Calculated properties

1. hexagonal Sc₅Ge₃ (0001)/trigonal SrZn₂P₂ (0001) interface: r²SCAN+rVV10 (remark: this method failed a lab check: work of separation) work of separation 2.10 J/m²